DFT results

## C1 Si7, two-dimensional (2D) nanosheet
PBE results
remark: doubtful: the cell and its end members may not have kept one structure
energy of mixing from C and Si as such sheets: 170.1 meV/atom